Within DFT-r2SCAN, YSn3 (Cmcm, orthorhombic) (at 2 GPa) is found to have an average DOS within approximately ±0.2 eV of the Fermi level of 0.357 states/eV per atom, a polycrystalline shear modulus in the Voigt-Reuss-Hill approximation of 40.67 GPa, an aggregate Young's modulus Y (VRH) of 102.3 GPa, a Poisson's ratio (Voigt–Reuss–Hill average) of 0.258, a longitudinal wave speed cL in a polycrystal of 4.184 km/s and a transverse sound velocity vt of the polycrystalline aggregate of 2.390 km/s.
ordered Ga0.5Al0.5N (Cm, monoclinic) was studied in DFT-r2SCAN, where its enthalpy of formation equals -1.18 eV/atom.